First-principles data

Calculations on the removal of one surface atom as GaF3(g) on F-substituted β-Ga2O3(010) (rearranged, initially clean, 10.2 O replaced per nm², 2 F per replaced O) (A = 1.37 nm² per surface cell) with HSE06//r2SCAN+rVV10 (remark: not checked against measurements; a rebuilt layer, which a real surface needn't reach; an upper bound) yield an E_removal (easiest site found, any ligands from the surface) of 1.98 eV.

With rev-vdW-DF2//r2SCAN+rVV10, we obtain for the removal of one surface atom as Al(g) on bare Al(100) following oxygen adsorption, 3.1 × 10¹⁴ cm⁻² O added (A = 1.27 nm² per surface cell) (remark: not checked against measurements; a rebuilt layer, which a real surface needn't reach; an upper bound) an E_removal (easiest site found, any ligands from the surface) of 3.86 eV.

Calculations on the removal of one surface atom as GeO(g) on O adsorbed on clean Ge(100)-p(2×2) with tilted dimers, 6.3 atoms/nm² (A = 1.28 nm² per surface cell) with HSE06//r2SCAN+rVV10 (remark: not checked against measurements; a rebuilt layer, which a real surface needn't reach; an upper bound) yield an E_removal (easiest site found, any ligands from the surface) of 2.78 eV.

Calculations on the removal of one surface atom as SiH4(g) on rearranged form of bare C54-TiSi2(001), after adsorbing 15.3 H per nm² (1.57 nm² cell) with rev-vdW-DF2//r2SCAN+rVV10 (remark: not checked against measurements; a rebuilt layer, which a real surface needn't reach; an upper bound) yield an E_removal (easiest site found, any ligands from the surface) of 1.37 eV.

With rev-vdW-DF2//r2SCAN+rVV10, we obtain for the removal of one surface atom as CuBr2(g) on bare Cu(111) following bromine adsorption, 9.1 × 10¹⁴ cm⁻² Br added (A = 0.66 nm² per surface cell) (remark: not checked against measurements; a rebuilt layer, which a real surface needn't reach; an upper bound) an E_removal (easiest site found, any ligands from the surface) of 0.88 eV.

With rev-vdW-DF2//r2SCAN+rVV10, we obtain for the removal of one surface atom as CO(g) on initially clean diamond(100)-(2×1) with symmetric dimers after adsorption of 7.9 O atoms per nm² (A = 1.01 nm² per surface cell) (remark: not checked against measurements; a rebuilt layer, which a real surface needn't reach; an upper bound; its electronic state is in doubt; r2SCAN+rVV10's magnetism here may be an artefact) an E_removal (easiest site found, any ligands from the surface) of 2.79 eV.

With r2SCAN+rVV10, we obtain for the removal of one surface atom as Ru(g) on initially bare Ru(10-10), after adsorbing 2.2 O per nm² (0.92 nm² cell) (remark: not checked against measurements; an upper bound; r2SCAN+rVV10's magnetism here may be an artefact) an E_removal (easiest site found, any ligands from the surface) of 7.89 eV.

Calculations on the removal of one surface atom as H2O(g) on initially clean MgO(100) with 17.0 adsorbed HF molecules per nm² (A = 1.41 nm² per surface cell) with HSE06//r2SCAN+rVV10 (remark: not checked against measurements; a rebuilt layer, which a real surface needn't reach; an upper bound) yield an E_removal (easiest site found, any ligands from the surface) of 0.71 eV.